Simulation summary

LDA run on krypton (Kr) (space group Fm-3m), at 4 GPa finished: atomic volume = 29.5 Å³ per atom
GGA-PBEsol run on Al5IrTa2 (space group C2/m) finished: atomic volume = 15.6 Å³ per atom
GGA-PBEsol run on PdCoSrO6 (space group P-31c) finished: atomic volume = 12.9 Å³ per atom
PET-OMat-S (machine-learned potential) run on CoMoSi (space group P4/nmm) finished: atomic volume = 12.8 Å³ per atom
r2SCAN+D3(BJ) run on AgS2TaO7 (space group Cmcm), -0.8% biaxial strain in the (100) plane finished: atomic volume = 13.4 Å³ per atom
PET-OMat-S+D3(BJ) (machine-learned potential) run on Bi4S3Te3 (space group Cm), +1.5% biaxial strain in the (0001) plane finished: atomic volume = 29.6 Å³ per atom
PET-OMat-S (machine-learned potential) run on Pt7W (space group Fm-3m) finished: atomic volume = 15.6 Å³ per atom
Stillinger-Weber (force field) run on Zn2HgTe3 (space group Cm), Cm order finished: atomic volume = 30.0 Å³ per atom